DFT results

## Gd2CuO4 (I4/mmm), -3% biaxial strain in the (001) plane
DFT-PBE results
net magnetic moment μ: 1.99 μ_B/atom

## HfNb3Se8 (#65)
LAK results
remark: doubtful: it includes the strain energy of another functional's geometry
enthalpy of formation: -0.80 eV atom⁻¹

## PbSi3C4 (#156)
DFT-HSE06 results
calculated Eg: 1.25 eV

## BiTeCl, sheet, -1.6% uniaxial strain along a shortest lattice vector
PBE+D3 results
strain energy: 1.231 meV/atom
σ2D (uniaxial, tensile positive): -0.487 N/m

## Zr2PtAg (P4/mmm)
EAM (force field) results
remark: doubtful: it relaxed to a cell whose proportions differ from the given one's by over 8%; without LO-TO splitting
top zone-centre optical mode: 178 cm⁻¹

## NaFeO2 (C2/m), -1% biaxial strain in the (001) plane
DFT-PBEsol results
largest on-site spin moment: 3.609 μB
strain energy: 2.124 meV/atom
experimental value: unstrained NaFeO2 (β, Pna21): ordered moment 4.2 μB (for Fe, 290 K)

## ordered Al0.75Ga0.25Sb0.5As0.5 (#35), biaxially strained by +1.2% in the (001) plane
HSE06@PBE results
calculated Eg: 1.03 eV

## Sc3InN4 (I4/mmm)
DFT-PBEsol results
cell parameter a: 4.511 Å
c: 9.057 Å
density ρ: 5.509 g/cc
mean nearest-neighbour (NN) spacing: 2.226 Å
shortest N nearest-neighbour distance: 2.176 Å
longest N bond length in the first coordination shell: 2.353 Å

## PdCoSi4 (#123), biaxially strained by +2.25% in the (001) plane
DFT (LDA) results
near-Fermi-level density of states (DOS, window half-width ≈ 0.2 eV): 0.210 states/eV per atom

## Sr2MnTeO6 (#87)
DFT-PBEsol results
volume: 12.8 A^3/atom

## TiTaSi2 (#25)
WC results
remark: doubtful: it includes the strain energy of another functional's geometry
enthalpy of formation: -0.44 eV atom⁻¹

## NbTi3O8 (P63mc)
GFN1-xTB (tight binding) results
near-Fermi-level density of states (DOS, window half-width ≈ 0.4 eV): 0.405 states/eV per atom
relative total energy (C2/m phase taken as zero): 136.7 meV/atom